Simulation summary

crystal; symmetry; case; theory; remark; result; observed
Ag2Cu3; P4/nmm; (100) slab, 11.5 Å film; DFT-HSE06; -; calculated band gap 0.00 eV; -
Na2AuCoO4; Amm2; (010) surface, 7.2 Å film; DFT-r2SCAN; not the ground state; surface energy 0.29 J/m²; -
Hf5Fe4Ga; P4/mmm; -; DFT-PBEsol; -; bulk modulus 167 GPa; -
NaMgSb; P4/nmm; (101) surface, 11.8 Å film; DFT-PBEsol; -; surface energy 0.66 J/m²; -
La2GeI2; R-3m; two-dimensional crystal, 2 layers; r2SCAN+D3(BJ)-ATM; doubtful; hole mass (harmonic mean over directions) 0.435 m_e; -
W2S2SeTe; Cm; sheet, 2 layers; N12-SX; doubtful; ionization potential 6.10 eV; -
NbW3S4Se4; P-6m2; neutral tungsten-on-selenium antisite (site 2 of 2), 36-atom cell; r2SCAN+rVV10; -; "mean outward shift of the defect site's first shell of neighbours -0.326 Å; largest shift of a host atom 0.403 Å"; -
copper gallium ditelluride; -; (110) slab, about 8 Å thick; DFT (LDA); -; ionization potential 4.86 eV; -
CdI2-type vanadium dibromide; -; two-dimensional crystal, 4 layers; LAK; not the ground state; ionization potential 5.36 eV; -
W7Ag; Cmmm; (100) slab, 6.3 Å film; DFT-PBEsol; -; work function 4.32 eV; -
BeAg2SnTe4; I-4; -; DFT-PBEsol; -; volume 29.3 Å³ per atom; -
SnGe6; Imm2; aluminum replacing germanium (site 2 of 7), 1 in 24; PET-OMat-S (machine-learned potential); -; substitution energy 0.12 eV; -
NdP; Fm-3m; -; DFT-PBEsol; -; "lattice constant a 5.776 Å; density 6.041 g/cm³; mean distance to the nearest neighbour 2.888 Å; shortest distance between two atoms 2.888 Å"; a = 5.84 Å (rock salt), density = 5.94 g/cm³ (X-ray)
TaNb2Si6; C222; -; DFT-PBEsol; -; density of states within about 0.2 eV of the Fermi level 0.384 states/eV per atom; -
ScGeTaO6; P42nm; -; TM; -; "calculated widest gap near the Fermi level 2.489 eV; calculated gap between filled and empty levels 2.489 eV"; -
ordered ZrSi0.5Ge0.5; Pmc21; -; DFT-r2SCAN; -; calculated band gap 0.00 eV; -
ordered RhPSe0.75S0.25; R3; -; DFT-PBEsol; -; "hole mass (harmonic mean over directions) 0.375 m_e; median energy of the optical transitions 3.140 eV; energy of mixing from RhPSe and RhPS in the P213 structure 10.28 meV/atom"; -
TiPdNi4; F-43m; neutral nickel vacancy, 24-atom cell; DFT-r2SCAN; -; "mean outward shift of the defect site's first shell of neighbours -0.071 Å; largest shift of a host atom 0.085 Å"; -
A15 trichromium silicide; -; tantalum replacing chromium, 1 in 24; HISS; -; density of states within about 0.4 eV of the Fermi level 0.403 states/eV per atom; -
ordered ZnSi0.75Ge0.25O3; R3; -; MACE-MPA-0 (machine-learned potential); -; energy of formation -2.01 eV per atom; -
Hf2ZrNbN4; R-3m; (11-20) slab, 7.9 Å film; PET-OMat-S (machine-learned potential); -; surface energy 2.19 J/m²; -
Cs2TaBr6; P-3m1; -; WC; -; energy of formation -1.63 eV per atom; -
MgCrGaS4; Imma; Sb substituting for S (next to 1 Cr, 2 Ga and 1 Mg), 1 in 16; DFT-r2SCAN; doubtful: the moment doesn't fit the electron count, so bands are partly filled on this k-mesh; "net spin moment of the cell 11.67 μB; largest spin moment on one atom 2.939 μB"; -
NbIrCo2; P4/mmm; manganese replacing cobalt, 1 in 16; DFT-PBEsol; -; "density of states within about 0.4 eV of the Fermi level 0.883 states/eV per atom; spin polarisation near the Fermi level -0.78 %; net spin moment of the cell 1.103 μB; largest spin moment on one atom 1.621 μB"; -